{"compound": "columbium", "space_group": "Im-3m", "system": "C in an interstitial position, lowest-energy site, C coordinated by 6 Nb, C from CH4 with H2 released", "method": "r²SCAN", "remark": "this method missed its lab check on heats of solution", "energy of solution ΔE_sol (ZPE not included) [eV]": 0.26, "heat of solution with zero-point correction [eV]": -0.30}
{"compound": "Si40C44H60 model of a-SiC:H at 42 at% H", "system": "one HF molecule, lowest-energy site in one cell, centered 2.22 Å from the nearest atom of the pristine glass, shortest H–H contact 1.45 Å", "method": "PBE0-D3(BJ) on r²SCAN+rVV10 geometries", "remark": "not checked against measurements; the glass is a bond-switching model", "solution energy (relative to the free gas, negative if bound) [eV]": -0.24}
{"compound": "Ta5N6", "space_group": "P63/mcm", "system": "Al replacing Ta, most favorable crystallographically distinct site", "method": "RPBE on r²SCAN geometries", "remark": "not checked against measurements", "solution energy of Al relative to bulk Al and bulk Ta [eV]": -0.59}
{"compound": "zirconium(III) nitride", "space_group": "Fm-3m", "system": "V_N–C complex, C coordinated by 6 Zr, vacancy formation energy included, C from CH4 releasing H2, removed N referenced to elemental N", "method": "r²SCAN", "remark": "not checked against measurements", "energy of solution ΔE_sol (ZPE not included) [eV]": 2.74, "heat of solution with zero-point correction [eV]": 2.18}
{"compound": "interstitial Cu in low-density vitreous SiO2", "system": "charge state q = 0, lowest-energy site per supercell, averaged over supercells", "method": "PBEsol on r²SCAN geometries", "remark": "not checked against measurements; the glass is a bond-switching model", "solution energy relative to bulk Cu [eV]": 3.62, "solution energy relative to a free copper atom [eV]": -0.46}
{"compound": "tantalum(III) nitride", "space_group": "P-6m2", "system": "Si replacing Ta, chemical potentials bounded by the elemental phases or spontaneous vacancy formation, competing compounds not considered", "method": "PBEsol on r²SCAN geometries", "remark": "not checked against measurements", "Si impurity formation energy in the Ta-rich limit, referenced to bulk Si [eV]": 3.75, "Si impurity formation energy in the N-rich limit, referenced to bulk Si [eV]": 1.08}
{"compound": "sodium interstitial in amorphous Si4O5N2", "system": "defect charge +1, E_F at mid-gap, mean over cells (lowest-energy site in each)", "method": "r²SCAN", "remark": "not checked against measurements; a learned potential made the glass", "solution energy relative to bulk Na [eV]": -1.45, "solution energy relative to a free sodium atom [eV]": -2.53}
{"compound": "amorphous SiO2", "system": "one HCl molecule, at one cell's lowest site, centred 3.03 Å from the nearest atom of the undisturbed glass, closest contact H to O 1.90 Å", "method": "rev-vdW-DF2 on r²SCAN+rVV10 geometries", "remark": "not checked against measurements; a learned potential made the glass", "solution energy (relative to the free gas, negative if bound) [eV]": -0.37}
{"compound": "amorphous SiOCN (hydrogen content 11 at.%, cell composition Si40O40N18C10H14)", "system": "one CH4 molecule, lowest-energy site in one cell, centered 2.79 Å from the nearest atom of the pristine glass, shortest H–H contact 2.25 Å", "method": "r²SCAN on r²SCAN+rVV10 geometries", "remark": "not checked against measurements; the glass is a bond-switching model", "solution energy (relative to the free gas, negative if bound) [eV]": -0.12}
{"compound": "scandium trialuminide", "space_group": "Pm-3m", "system": "Cu replacing Al", "method": "r²SCAN", "remark": "not checked against measurements", "solution energy of Cu relative to bulk Cu and bulk Al [eV]": 0.08}
{"compound": "extra Al atom in H-free amorphous silicon oxycarbide with 9% C", "system": "charge state q = 0, lowest-energy site per supercell, averaged over supercells", "method": "PBEsol on r²SCAN geometries", "remark": "not checked against measurements; the glass is a bond-switching model", "solution energy relative to bulk Al [eV]": 0.98, "solution energy relative to a free aluminum atom [eV]": -2.83}
{"compound": "TaC", "space_group": "Fm-3m", "system": "H trapped at a vacancy of C, H next to 6 Ta, including the vacancy's formation, H taken from H2 gas, removed C referred to the pure element", "method": "r²SCAN", "remark": "not checked against measurements", "energy of solution ΔE_sol (ZPE not included) [eV]": 0.72, "heat of solution with zero-point correction [eV]": 0.69}
{"compound": "wolfram", "space_group": "Im-3m", "system": "B in an interstitial position, lowest-energy site, B coordinated by 6 W, B from B2H6 with H2 released", "method": "PBEsol on rescaled r²SCAN geometries", "remark": "the same calculation in r2SCAN missed its lab check on heats of solution", "energy of solution ΔE_sol (ZPE not included) [eV]": 2.24, "solution energy E_sol with r²SCAN ZPE [eV]": 1.95}
{"compound": "ruthenium interstitial in amorphous Ga2O3", "system": "defect charge +4, E_F at mid-gap, mean over cells (lowest-energy site in each)", "method": "HSE06 on r²SCAN geometries", "remark": "not checked against measurements; a learned potential made the glass", "solution energy relative to a free ruthenium atom [eV]": -5.58}
{"compound": "iridium interstitial in amorphous Al2O3", "system": "defect charge +1, E_F at mid-gap, mean over cells (lowest-energy site in each)", "method": "r²SCAN", "remark": "not checked against measurements; a learned potential made the glass; the glass settled further in some cells", "solution energy relative to bulk Ir [eV]": 4.10, "solution energy relative to a free iridium atom [eV]": -3.00}
{"compound": "sodium interstitial in amorphous CaMgSi2O6", "system": "defect charge +1, E_F at mid-gap, mean over cells (lowest-energy site in each)", "method": "r²SCAN+rVV10 on r²SCAN geometries", "remark": "not checked against measurements; a learned potential made the glass", "solution energy relative to bulk Na [eV]": -2.00, "solution energy relative to a free sodium atom [eV]": -3.13}
{"compound": "amorphous SiN:H containing 20 at.% hydrogen (modeled as Si44N62H26)", "system": "one triplet O2 molecule, at the minimum-energy site of one simulation cell, centre 2.55 Å from the closest atom of the guest-free glass, closest contact O···H = 2.61 Å", "method": "r²SCAN on r²SCAN+rVV10 geometries", "remark": "not checked against measurements; the glass is a bond-switching model; the search can miss sites where the gas takes an electron or reacts", "solution energy (relative to the free gas, negative if bound) [eV]": -0.11}
{"compound": "B/P co-doped amorphous silica (3 B and 2 P per 14 Si, Si28B6P4O75 supercell)", "system": "one N2 molecule, at the minimum-energy site of one simulation cell, centre 2.88 Å from the closest atom of the guest-free glass, closest contact N···O = 2.84 Å", "method": "PBE0-D3(BJ) on r²SCAN+rVV10 geometries", "remark": "not checked against measurements; the glass is a bond-switching model", "solution energy (relative to the free gas, negative if bound) [eV]": -0.20}
{"compound": "TiN", "space_group": "Fm-3m", "system": "interstitial B, most stable site, B next to 3 N and 1 Ti, B taken from B2H6 with release of H2", "method": "r²SCAN", "remark": "not checked against measurements", "energy of solution ΔE_sol (ZPE not included) [eV]": 5.47, "heat of solution with zero-point correction [eV]": 5.18}
{"compound": "tantalum disilicide", "space_group": "P6222", "system": "Mo replacing Si", "method": "RPBE on r²SCAN geometries", "remark": "not checked against measurements", "solution energy of Mo relative to bulk Mo and bulk Si [eV]": 2.15}
{"compound": "CuAl2", "space_group": "I4/mcm", "system": "Cr on Al's site, rich limits set by the pure elements or spontaneous vacancies, ignoring other compounds", "method": "optB86b-vdW on r²SCAN geometries", "remark": "not checked against measurements", "Cr impurity formation energy in the Cu-rich limit, referenced to bulk Cr [eV]": 0.81, "Cr impurity formation energy in the Al-rich limit, referenced to bulk Cr [eV]": 1.05}
{"compound": "niobium subnitride", "space_group": "P-31m", "system": "Ru in an interstitial position", "method": "RPBE on r²SCAN geometries", "remark": "not checked against measurements; a lower, disordered structure isn't counted", "solution energy of Ru relative to bulk Ru [eV]": 5.78}
{"compound": "RhAl", "space_group": "Pm-3m", "system": "interstitial Cl, most stable site, Cl next to 2 Al and 4 Rh, Cl taken from Cl2 gas", "method": "r²SCAN", "remark": "not checked against measurements; the small cell strains the interstitial, raising its energy", "energy of solution ΔE_sol (ZPE not included) [eV]": 7.21, "heat of solution with zero-point correction [eV]": 7.26}
{"compound": "aluminum interstitial in amorphous GeO2", "system": "defect charge +1, E_F at mid-gap, mean over cells (lowest-energy site in each)", "method": "r²SCAN+rVV10 on r²SCAN geometries", "remark": "not checked against measurements; a learned potential made the glass", "solution energy relative to bulk Al [eV]": -4.42, "solution energy relative to a free aluminum atom [eV]": -8.16}